r²SCAN run on FeZn2 (Cmcm, orthorhombic), (110) surface plane, t_film = 10.2 Å finished: E_vac − EF = 4.44 eV
SevenNet-l3i5 (machine-learned potential) run on ZrPtNi3Pd (R3m, rhombohedral) finished: atomic volume = 14.1 Å^3/atom
HSE run on Mg4PdAl (I422) (remark: doubtful: it includes the strain energy of another functional's geometry) finished: E_f = -0.36 eV/atom
HSE run on enargite-type Cu3PSe4, cobalt substitutional on copper (site 2 of 2), substitution level 1/12 finished: total spin magnetic moment of the cell = 2 μ_B, largest local magnetic moment (spin contribution) = 1.915 μ_B